Calculated properties

Compound, Space group, Case, Theory, Remark, Vibrational frequency below which modes carry 50% of the phonon heat flux [THz], Phonon mean free path (MFP) at which cumulative κ reaches 50% of the total [nm]
4H-SiC, -, "P in an interstitial position, 4H polytype, charge +3, no free-carrier scattering, 1e20 defects/cm³, 300 K, relaxation-time approximation", r²SCAN + T-matrix and Boltzmann transport, this method missed its lab check on dopants that give free carriers; the defect's scattering is probably a little low, 3.4, 1300
cubic diamond (C), -, "F in an interstitial position, neutral, 1 unpaired electron, 1e20 defects/cm³, 300 K, relaxation-time approximation", HSE06 (partly with r²SCAN force constants) + T-matrix and Boltzmann transport, "the same calculation in r2SCAN missed its lab check; leaves out scattering by the defect's spin or reorientation; from a small supercell, whose images affect the defect strongly; rough, as an atom is too loosely held to be harmonic", 12, 400
ZnInGaO4, No. 160, "Sn atom occupying a Zn lattice site, ordered model, charge +2, no free-carrier scattering, 1e20 defects/cm³, 300 K, relaxation-time approximation", PBEsol (partly with r²SCAN force constants) + T-matrix and Boltzmann transport, "the same calculation in r2SCAN missed its lab check on dopants that give free carriers; the defect's scattering is probably a little low; the real, disordered material conducts heat much less well", 1.5, 230
AlN, -, "Cd atom occupying an Al lattice site, charge -1, no free-carrier scattering, 1e20 defects/cm³, 300 K, relaxation-time approximation", r²SCAN + T-matrix and Boltzmann transport, this method missed its lab check on dopants that give free carriers; the defect's scattering is probably a little low, 6.2, 64